First-principles data

We ran DFT-LDA on Mg₂Pd₃Sn₂ (R3m, no. 160) and found that its formation energy is -0.68 eV per atom.
We ran MACE-MPA-0 (machine-learned potential) on Ga₄AlSb₅ (Imm2, no. 44) (shear strain of +6.75% between the [001] and [010] directions) (remark: without LO-TO splitting) and found that its highest zone-center phonon is 291 cm⁻¹.
When AlBAs2 (P-4m2) (+1.5% biaxial strain in the (001) plane) is calculated with PBEsol+D3(BJ), the energy relative to the unstrained cell is 4.166 meV/atom and the mean in-plane stress, positive in tension is 2.518 GPa.
We ran r²SCAN on LaNaOSe (P4/nmm) (remark: without LO-TO splitting) and found that its highest zone-center phonon is 457 cm⁻¹.
When MAX-phase Nb₂GeC is calculated with HSE03, the lowest optical phonon at the zone centre (negative if imaginary) is 105.1 cm⁻¹.
We ran GGA-PBEsol on Ca₄N₂ClI (R3̄m, no. 166) (+2.4% biaxial strain parallel to (112̄0)) and found that its energy relative to the unstrained cell is 8.726 meV/atom and its mean in-plane stress, positive in tension is 2.762 GPa.
We ran PBEsol+U on CsNdS₂ (P6₃/mmc, no. 194) (-1.5% biaxial strain parallel to (0001)) and found that its volume is 29.3 Å³ per atom.
When AlGaSb₂O₈ (P2, no. 3) (+0.5% biaxial strain parallel to (001)) is calculated with HSE06+BSE, the refractive index at 589 nm with excitons is 2.040.
We ran rVV10 on SbAs₃O₄F₄ (P1, no. 1) and found that its electron effective mass is 1.15 electron masses.
When CrCu₃Se₄ (P4̄3m, no. 215) is calculated with PBEsol+DMFT (remark: doubtful: differences from other cells or methods may come from unequal k-meshes, smearings or other settings), the largest lasting moment of a d shell in the paramagnet is 1.472 μB, the largest instantaneous moment of a d shell is 2.333 μB and the mass enhancement of the quasiparticles is 2.800.
We ran DFT-LDA on CaTlInBr2Cl2 (Cm) (remark: doubtful: it relaxed to a cell whose proportions differ from the given one's by over 8%) and found that its hole mass (harmonic mean over directions) is 0.746 m_e.
We ran r²SCAN+SOC on Ge₂Si₃C₂ (R3m, no. 160) (at 4 GPa) and found that its calculated band gap is 0.00 eV.
We ran r²SCAN on TaPd (Pmma, no. 51) and found that its volume is 16.1 Å³ per atom.
When CaCdZn2S4 (Amm2) is calculated with r²SCAN, the static dielectric constant is 8.6.
We ran rigid-ion Morse (force field) on Mg2ZnO3 (Immm) (-0.8% uniaxial strain along [001]) and found that its energy relative to the unstrained cell is 0.509 meV/atom and its uniaxial stress, positive in tension is -2.189 GPa.
We ran rev-vdW-DF2 on Al5AgSe8 (F-43m) and found that its volume is 22.5 Å³ per atom.
We ran r²SCAN on Mg3Pb4S7 (R-3m) (+2.25% uniaxial strain along [0001]) and found that its lattice constant a is 3.933 Å, its lattice constant c is 71.65 Å, its density is 5.845 g/cm³, its mean distance to the nearest neighbour is 2.818 Å, its shortest distance from Mg to its first shell of neighbours is 2.676 Å and its longest distance from Mg to its first shell of neighbours is 2.713 Å.
We ran r²SCAN+D3(BJ) on ZrMo₂Se₈ (P3̄m1, no. 164) and found that its density is 4.845 g/cm³, its mean distance to the nearest neighbour is 2.325 Å, its lattice constant a is 7.571 Å and its mean distance from the Se site to its first shell of neighbours is 2.307 Å.
When Mg₃CdO₄ (P4̄3m, no. 215) is calculated with DFT-LDA, the formation energy is -2.46 eV per atom.
We ran GGA-PBEsol on GaAlO₂ (R3̄m, no. 166) (uniaxial [11̄00] strain of -2.4%) and found that its lowest optical phonon at the zone centre (negative if imaginary) is 108.9 cm⁻¹.
We ran r²SCAN on Nb₂TiSiC₄ (P3m1, no. 156) and found that its density of states within about 0.2 eV of the Fermi level is 0.447 states/eV per atom.
When Pb₅SSe₂Te₂ (R3̄m, no. 166) is calculated with DFT-LDA (remark: doubtful: it includes the strain energy of another functional's geometry), the formation energy is -0.46 eV per atom.
When LiSr₂CuO₄ (P4/mmm, no. 123) (fixed LiSr₂AgO₄ cell) is calculated with GGA-PBEsol, the calculated smallest direct gap is 0.564 eV.
We ran r²SCAN on HfZrNi₄B₄ (Cmmm, no. 65) and found that its longest distance from B to its first shell of neighbours is 1.779 Å.